Computed values

Compound & System & Method & Remark & Energy of reaction (final minus initial state) [eV] \\
\hline
regular As-As bond near the Al$_{2}$O$_{3}$/As-terminated In$_{0.5}$Ga$_{0.5}$As(001) interface & 1.2 Å into the In0.5Ga0.5As from interface 2, the lower As-terminated (001) face of In0.5Ga0.5As against Al2O3, total charge 0, reaction: As-As + H2 → As-H + H-As & r2SCAN+rVV10 & one path at one site in one model; not checked against measurements & -0.06 \\
Ge dangling bond with two Ge and one O back bonds near the Ge(001)/GeO$_{2}$ interface & 0.9 Å into the Ge from interface 1, total charge 0, reaction: Ge-H + H2O → Ge-OH + H2 & r2SCAN+rVV10 & one path at one site in one model; an end point may not be fully relaxed; the path dips below its start; the products have a lower arrangement; not checked against measurements & 0.36 \\
host Hf-O bond close to the interface of an amorphous HfO$_{2}$ film on amorphous InGa$_{3}$Zn$_{2}$O$_{8}$ & 3.0 Å into the amorphous HfO2 from interface 1, total charge 0, reaction: among the atoms of Hf-O + HF, a step that breaks O-Hf, O-H, O-Hf, O-Hf, Hf-O, Hf-O and Hf-F and forms Zn-O, O-Hf, O-Hf, O-Hf, O-Hf, O-Hf, O-H, Hf-F, Hf-O, Hf-F and Hf-O & r2SCAN+rVV10 & one path at one site in one model; may include a change elsewhere in the stack; not checked against measurements & 0.03 \\
a Ga dangling bond (backed by three N) near the interface of SiO2 on the polar faces of GaN & 0.7 Å into the GaN from interface 1, the Ga face, (0001), of GaN against SiO2, total charge 0, reaction: Ga-H + H′2 → Ga-H′ + HH′ & hybrid DFT (HSE06) & one path at one site in one model; an end point may not be fully relaxed; the path dips below its end; not checked against measurements & -0.42 \\
Si dangling bond with two Si and one O back bonds near the Si(001)/HfO$_{2}$ interface & 0.4 Å into the Si from interface 1, the upper (001) face of Si against HfO2, total charge 0, reaction: Si• + HF → Si-F + H & LC-ωPBE & one path at one site in one model; the released atom ends up bonded, not free; an end point may not be fully relaxed; the path dips below its start; the reactants have a lower arrangement; not checked against measurements & -0.99 \\
regular Si-O bond near the interface of HfO2/SiO2 on Si(001) & 1.7 Å into the amorphous SiO2 from interface 1, the upper (001) face of Si against SiO2, total charge 0, reaction: among the atoms of Si-O + H2, a step that breaks Hf-H and H-H and forms O-H and Si-H & hybrid DFT (HSE06) & one path at one site in one model; not checked against measurements & 1.94 \\
(Si2Ga)≡N• dangling bond near the Si$_{3}$N$_{4}$/polar Al$_{0.25}$Ga$_{0.75}$N interfaces & 1.1 Å into the amorphous Si3N4 from interface 1, the metal face, (0001), of Al0.25Ga0.75N against Si3N4, total charge 0, reaction: N-H + H′2 → N-H′ + HH′ & DFT (r2SCAN) & one path at one site in one model; an end point may not be fully relaxed; the path dips below its start; not checked against measurements & -0.20 \\
nitrogen vacancy near the interface of silicon (001) with Si$_{3}$N$_{4}$ & 0.3 Å into the amorphous Si3N4 from interface 1, total charge +1, reaction: among the atoms of the N vacancy + H2, a step that breaks H-H and forms Si-H, Si-N and Si-H & DFT (r2SCAN) & one path at one site in one model; not checked against measurements & -2.21 \\
V_O near the a-HfO$_{2}$/a-In$_{2}$O$_{3}$ interface & 1.0 Å into the amorphous HfO2 from interface 1, total charge 0, reaction: the O vacancy + H2 → 2 H on its cations & RPBE & one path at one site in one model; an end point may not be fully relaxed; may include a change elsewhere in the stack; the path dips below its end; not checked against measurements & -0.86 \\
Si dangling bond with mixed back-bonding (two O, one Si) near SiO$_{2}$-covered Si(110) & 1.4 Å into the amorphous SiO2 from interface 1, total charge 0, reaction: Si• + NH3 → Si-NH2 + H & r2SCAN+rVV10 & one path at one site in one model; the released atom ends up bonded, not free; an end point may not be fully relaxed; the path dips below its end; not checked against measurements & -0.49 \\
near-interfacial As-centered dangling bond (back-bond atoms: 2 Ga) in Al$_{2}$O$_{3}$-covered, As-terminated GaAs(001) & 0.7 Å into the GaAs from interface 1, the upper As-terminated (001) face of GaAs against Al2O3, total charge +1, reaction: As-H + H in a bond of the channel → bare As + H2 & hybrid DFT (HSE06) & one path at one site in one model; the bonds that change differ from those named; an end point may not be fully relaxed; the path dips below its start; the reactants have a lower arrangement; not checked against measurements & -0.83 \\
V_O near the a-SiO$_{2}$/a-InGaZnO$_{4}$ interface & 0.3 Å into the amorphous SiO2 from interface 1, total charge +2, reaction: H in the O vacancy + H on a nearby anion → the vacancy + H2 & DFT (r2SCAN) & one path at one site in one model; the H2 is bound to the site; not checked against measurements & 1.88 \\
V_O near the a-HfO$_{2}$/a-SiO$_{2}$ interface & 2.7 Å into the amorphous HfO2 from interface 1, total charge 0, reaction: the O vacancy + H2 → 2 H on its cations & hybrid DFT (HSE06) & one path at one site in one model; an end point may not be fully relaxed; the path dips below its end; not checked against measurements & -2.55 \\
host In-O bond close to the interface of an amorphous Al$_{2}$O$_{3}$ film on amorphous In$_{3}$GaZn$_{2}$O$_{8}$ & 1.7 Å into the amorphous In3GaZn2O8 from interface 1, total charge 0, reaction: among the atoms of In-O + HF, a step that breaks In-O, Zn-O, O-Al and O-H and forms Ga-F, In-O, In-O and O-H & r2SCAN+rVV10 & one path at one site in one model; not checked against measurements & -0.90 \\
Si3≡Si• dangling bond near the Al$_{2}$O$_{3}$/Si(001) interface & 0.9 Å into the Si from interface 1, the upper (001) face of Si against Al2O3, total charge 0, reaction: Si-H + H2O → Si-OH + H2 & hybrid DFT (HSE06) & one path at one site in one model; an end point may not be fully relaxed; the path dips below its end; not checked against measurements & -0.28 \\
a Si dangling bond (backed by three Si) near the interface of Si2N2O on Si(001) & 1.0 Å into the Si from interface 2, total charge 0, reaction: Si• + HF → Si-F + H & hybrid DFT (HSE06) & one path at one site in one model; the released atom ends up bonded, not free; an end point may not be fully relaxed; not checked against measurements & -0.45 \\